{"compound": "ordered In0.5Ga0.5Cl3", "space_group": "C2", "method": "r2SCAN+D3(BJ)", "calculated smallest direct gap [eV]": 4.346}
{"compound": "BeCd4S5", "space_group": "I-4", "system": "+2.25% biaxial strain in the (001) plane", "method": "DFT-HSE06", "calculated smallest direct gap [eV]": 2.477, "hole mass (harmonic mean over directions) [m_e]": 0.438, "energy relative to the unstrained cell [meV/atom]": 4.419, "mean in-plane stress, positive in tension [GPa]": 1.461}
{"compound": "ordered Sn0.25Ge0.375Si0.375", "space_group": "Amm2", "method": "DFT-r2SCAN", "remark": "doubtful: the gap is so narrow that the bands may be crossed or inverted", "calculated smallest direct gap [eV]": 0.078}
{"compound": "dialuminum triselenide", "space_group": "Pna21", "system": "+1.6% strain applied along the [100] axis", "method": "evGW0@r2SCAN", "calculated smallest direct gap [eV]": 2.055, "experiment": "unstrained Al2Se3 (wurtzite, P63mc): band gap = 3.1 eV (298 K)"}
{"compound": "Ga4TeSe3", "space_group": "Cm", "system": "+1.6% uniaxial strain along [010]", "method": "rev-vdW-DF2", "calculated smallest direct gap [eV]": 0.368}
{"compound": "Cd2Zn2S3Se", "space_group": "R3m", "method": "DFT-HSE06", "calculated smallest direct gap [eV]": 2.204}
{"compound": "Pb3O4", "space_group": "Pbam", "method": "DFT-HSE06", "calculated smallest direct gap [eV]": 2.596, "median energy of the optical transitions [eV]": 6.639}
{"compound": "Ag3InGa2Se6", "space_group": "I-4", "method": "MN15", "calculated smallest direct gap [eV]": 2.310}
{"compound": "Zn2MoO4", "space_group": "C2/c", "method": "DFT (LDA)", "remark": "doubtful: the cell may not be fully relaxed", "calculated smallest direct gap [eV]": 0.654}
{"compound": "CsRb2Ag3As2", "space_group": "R-3m", "system": "biaxial ε_∥ = -1.5%, (0001) plane", "method": "DFT-HSE06", "calculated smallest direct gap [eV]": 1.990, "hole mass (harmonic mean over directions) [m_e]": 0.841, "energy relative to the unstrained cell [meV/atom]": 1.522, "mean in-plane stress, positive in tension [GPa]": -0.509}
{"compound": "NaAg2AlCl6", "space_group": "R3", "system": "biaxial ε_∥ = +2.4%, (10-10) plane", "method": "DFT (LDA)", "calculated smallest direct gap [eV]": 2.561}
{"compound": "CB4Cl6O", "space_group": "R3m", "system": "at 1 GPa", "method": "HSE06+D3", "calculated smallest direct gap [eV]": 5.409}